formula  symmetry  method  result
Na2Mg3Pb2  P42/mcm, tetragonal  DFT (r2SCAN)  density 4.93 g/cm³; energy above competing phases 21 meV/atom; cohesive energy 2.05 eV/atom; states at Fermi level 0.13 per eV per atom
MgGe2Bi2  C2/m, monoclinic  r2SCAN+rVV10  volume 28 Å³ per atom
Heusler Co2MnSi  Fm-3m  r2SCAN+rVV10  density 7.73 g/cm³; energy above competing phases -124 meV/atom; cohesive energy 5.06 eV/atom; states at Fermi level 0.28 per eV per atom
GaSiO2(BO3)  P21/c, monoclinic  DFT (r2SCAN)  formation energy -2.5 eV per atom
VCuSi  P63/mmc, hexagonal  DFT (r2SCAN)  computed band gap 0.0 eV
AgPdNbO4  C2, monoclinic  DFT (r2SCAN)  volume 13 Å³ per atom
Cu5Co13O24  I-4m2  r2SCAN+U  magnetic moment 0.0 μB per atom
MgAl2Se4  I-4, tetragonal  hybrid DFT (HSE06)  computed least direct gap 3.78 eV